When a (112̄0)-oriented Zn₂SrP₂ surface [P3̄m1] (4.0 Å film) is calculated with PBEsol, the surface energy per unit area is 0.73 J m-2.
We ran HSE06 on the (101̄1) surface plane of dititanium nitride (Ti₂N) [P3̄1m] (6.5 Å film) and found that its near-Fermi-level density of states (DOS, window half-width ≈ 0.2 eV) is 0.423 states/eV per atom.
We ran PBEsol on a Cd atom occupying a Mo lattice site in wolframite-type magnesium molybdate [P2/c] (1 in 4) and found that its total magnetic moment per cell is 4 μB and its highest spin moment of any atom is 0.753 μB.
When a neutral O interstitial in AuCu2Sn3 [P-3m1] (36-atom cell, from the pure elements) is calculated with optB88-vdW (remark: doubtful: it includes the strain energy of another functional's geometry), the E_form is -0.71 eV.
We ran HSE06 on Au₆SrBa₂ [P6/mmm] (remark: doubtful: it includes the strain energy of another functional's geometry) and found that its enthalpy of formation is -0.70 eV/atom.
We ran r2SCAN on a Sc atom occupying a Ta lattice site in Co₄FeTa [F4̄3m] (1 in 4) and found that its substitutional energy is -0.58 eV.
When a neutral Ga-on-P antisite (site 4 of 4) in GaAl6P4As3 [R3m] (42-atom cell) is calculated with HSE06 (remark: doubtful: the moment doesn't fit the electron count, so bands are partly filled on this k-mesh), the calculated largest E_g near the Fermi energy is 0.750 eV, the calculated HOMO-LUMO gap is 0.000 eV, the total magnetic moment per cell is 1 μB and the highest spin moment of any atom is 0.166 μB.
We ran HSE06 on Zr substituting for Ca in Ba2SrCa [F-43m] (1 in 8) (remark: doubtful: it includes the strain energy of another functional's geometry) and found that its substitutional energy is 2.49 eV.